## LaTaSbO (space group P4/nmm)
r²SCAN results
E_f: -1.88 eV atom⁻¹

## SnSi5C6 (space group Pmm2)
GFN1-xTB (tight binding) results
calculated VBM–CBM gap: 1.76 eV

## CsY₂TlS₄ (space group P6̄m2)
HLE16 results
ε∞ (isotropic average): 4.717
direction-averaged n(0): 2.172
extraordinary minus ordinary refractive index: -0.091

## Ag₄Si (space group I4̄2m)
GGA-PBEsol results
remark: without LO-TO splitting
highest Γ-point phonon frequency: 346 cm^-1